Calculated properties

Crystal  Symmetry  Case  Method  Remark  Result
SrAlGaGe2O8  P3  -  SevenNet-l3i5 (machine-learned potential)  -  elastic Debye temperature θD 382.2 K
PtAu2  C2/m  -  DFT-r2SCAN  without LO-TO splitting  top zone-centre optical mode 159 cm⁻¹
CaScCu2Ga2  P-3m1  -  DFT-HSE06  -  cell volume per atom 19 Å^3/atom
ZrRuSi2  R-3m  on the lattice of ZrCoSi2  DFT-r2SCAN  without LO-TO splitting  top zone-centre optical mode 450 cm⁻¹
KRhSe2  P-3m1  -  DFT-HSE06  -  calculated direct band gap 2.118 eV
CoNiGa2  P4/mmm  -  optB88-vdW  -  D(E) averaged from about 0.4 eV below to about 0.4 eV above EF 0.583 states/eV per atom; spin polarization near the Fermi level -9.33 %; largest single-site spin moment (m_max) 0.572 Bohr magnetons
Cs2K2Na3LiTe4  Fmm2  -  DFT-PBEsol  -  bulk modulus K 17 GPa
chalcopyrite BeGeN2  -  -  DFT-PBEsol  -  lowest optical phonon frequency at Γ (imaginary shown as negative) 256.0 cm⁻¹; mean high-frequency relative permittivity 5.319; long-wavelength index of refraction (isotropic average) 2.306; optical birefringence (extraordinary minus ordinary) 0.018